| formula | system | method | remark | result |
|---|---|---|---|---|
| an isolated pair of neutral Mo and Sn atoms | lowest electronic state found, relative to the separate atoms | scalar-relativistic Hartree-Fock | not checked against measurements | interaction energy ΔE_int at 2.4 Å 0.702 eV |
| gas-phase dissociation BH(OMe)2 → B(OMe)2 + H | - | ωB97M-V//ωB97X-D3(BJ) | not checked against measurements | bond strength (BDE, 0 K) 4.61 eV |
| gaseous V(SiH3)3⁻ | anion of: tris(silyl)vanadium | ωB97M-V//ωB97X-D3(BJ) | - | spin multiplicity of the ground state 4 |
| the reaction Ir(acac)* + O* → Ir(CH3C(O)CC(CH3)O)* + OH* on Ir(111) | acac: acetylacetonate | rev-vdW-DF2 | - | dTS(C-H), breaking bond 1.37 Å; H···O distance in the TS geometry (bond making) 1.25 Å; imaginary frequency of the transition state (magnitude, rigid slab) 1233 cm-1; net Bader charge of the adsorbate at the transition state -0.88 e; ΔE_ZPE‡ for the forward reaction -0.14 eV |
| gas-phase reaction GeH3Br → GeH2 + HBr | - | r2SCAN-D4//ωB97M-V | not checked against measurements; the saddle lies below the separated products | enthalpy of activation, ΔH‡, at T = 298 K for one step 194.9 kJ/mol |
| reaction SiCH3* + H* → CH4* + Si* on Si-terminated C54-TiSi2(111) | - | RPBE//rev-vdW-DF2 | not checked against measurements; the surface itself rearranges | ΔE of reaction with adsorbates at infinite separation -0.12 eV |
| corundum (alumina) | aluminum monovacancy, charge +2, spin 3/2, about C1 symmetry, nucleus: O with 1 O at 1.48 Å and 2 Al at 2.07 to 2.08 Å, 2.71 Å from the atom with the most spin | PBEsol on HSE06 geometries | a lower, rearranged state exists; the state is in doubt | ¹⁷O isotropic hyperfine coupling constant -6.07 MHz; anisotropic part b of the ¹⁷O hyperfine interaction (A∥ = a_iso + 2b) -5.89 MHz; ¹⁷O nuclear quadrupole coupling e²Qq/h -18.6 MHz; Voronoi atomic spin population ρ 0.148 electrons |
| 4H polytype of SiC (P6₃mc) in which gallium occupies 1.56% of the silicon sites (7.6×10²⁰ dopants per cm³) | uncharged dopants in a regular array, each on a hexagonal site next to 4 carbon atoms, r2SCAN lattice as before doping, 3m symmetry at the dopant, SOC ignored | LAK on r2SCAN geometries | the same calculation in HSE06 missed its lab check; another form is close in energy, and other methods may prefer it | conductivity effective mass along c for the undoped host with rigid bands at the same hole concentration 1.04 m_e; conductivity effective mass perpendicular to c for the undoped host with rigid bands at the same hole concentration 1.12 m_e |